Task: estimate the r²SCAN result for tetragonal Fe1 Zn3 Zr4 [P4/mmm].
Answer: dNN(Zr–Fe) 2.79 angstrom and dNN(Zr–Zn) 2.87 angstrom

Task: estimate the r2SCAN shifted to the HSE06 gap result for trigonal Ba2 La3 Nb1 O15 Ti3 [P3c1].
Answer: ordinary refractive index at 589 nm 2.28 and refractive index along the c axis at 589 nm 2.14

Q: What does r2SCAN+U give for Mn2Fe3Sn(PO4)6 [P1]?
A: The volume scaling exponent of the magnetic moment is 0.17 and the modulus of hydrostatic compression is 128 GPa.

Q: What does r²SCAN give for orthorhombic Pd1 Pt1 Zr2 [Amm2]?
A: The ε2 at 0.5 eV excluding the intraband (Drude) term is 61, the ε2 at 0.75 eV excluding the intraband (Drude) term is 54, the ε2 at 1 eV excluding the intraband (Drude) term is 41, the ε2 at 1.25 eV excluding the intraband (Drude) term is 34, the ε2 at 1.5 eV excluding the intraband (Drude) term is 28 and the ε2 at 2 eV excluding the intraband (Drude) term is 18.

Q: What does r²SCAN give for orthorhombic ordered NbW1.5Mo1.5 [Immm]?
A: The average volume per atom is 16 A^3/atom.

Q: What does r²SCAN give for tetragonal Cr1 Si2 V5 [P-4m2]?
A: The total magnetic moment per atom is 0.0 μB per atom.

Task: estimate the r²SCAN result for rhombohedral Nb2 Ru3 Si2 [R3m].
Answer: E(VB) − E(VB−1) 0.00 eV

Q: What does r²SCAN give for monoclinic Ca3 In2 Rh1 [C2/c]?
A: The Rh 4d PDOS per atom integrated over occupied states is 8.8, the occupied Rh 4d band centre relative to EF is -1.98 eV, the In 5s PDOS per atom integrated over occupied states is 1.4, the occupied In 5s band centre relative to EF is -5.58 eV, the In 5p PDOS per atom integrated over occupied states is 2.9 and the occupied In 5p band centre relative to EF is -1.80 eV.

Q: What does r2SCAN+rVV10 shifted to the HSE06 gap give for monoclinic Ce1 Ga1 Rb1 S4 [P21/m]?
A: The calculated absorption onset energy minus bandgap is 0.01 eV, the E_onset (direct absorption, α = 10/μm) is 1.94 eV, the direct contribution to the absorption coefficient at 589 nm is 17 per μm and the ideal solar conversion efficiency of a 0.5 micron thick PV cell without phonon-assisted absorption is 33.1 %.

Task: estimate the r²SCAN result for hexagonal Al3 Pd1 Si2 Zr3 [P-62m].
Answer: real part ε1 of the complex permittivity for 633 nm light 4.5 and Im(ε) at 633 nm 25

Task: estimate the r²SCAN result for rhombohedral Cu3 F3 Mo1 O3 [R3].
Answer: O quadrupolar coupling magnitude 1.21 MHz, highest zero-field quadrupole resonance frequency of the O nuclei 0.339 MHz, main component Vzz of the EFG tensor at F 7.59 ×10²¹ V/m² and (Vxx − Vyy)/Vzz at the F site 0.47

Task: estimate the r²SCAN result for Rb2Pa2O5F2 [I4/mmm].
Answer: electron DOS effective mass 10 m0, CB effective density of states at room temperature 8.3e+20 per cm³, spacing of the two lowest CBs 0.04 eV, hole effective mass mh* 0.96 m0, mh* (DOS) 3.3 m0 and NV (300 K) 1.5e+20 per cm³